Formula; Space group; Case; Theory; Remark; Formation energy [eV/atom]
ordered CdSe₀.₂₅Te₀.₇₅; Cm, monoclinic; Cm chemical order, 46% hetero-pairs; PBEsol; -; -0.41
Al3NAs2; P3m1; -; PBE; -; -0.40
Zr₂PbBaO₆; I-42m, tetragonal; -; MACE-MPA-0 (machine-learned potential); -; -2.98
Hf6TaNbC8; C2/m; -; LAK; doubtful: it includes the strain energy of another functional's geometry; -1.00
MgBa₃P₂O; P4/mmm, tetragonal; -; PBE; -; -1.23
Pt₃Fe₅; Cmmm, orthorhombic; -; PBE; -; -0.14
SiGe3; P3m1; -; PBE; -; 0.04
GaCr₄S₈; F-43m, cubic; -; PET-OMat-S (machine-learned potential); -; -0.70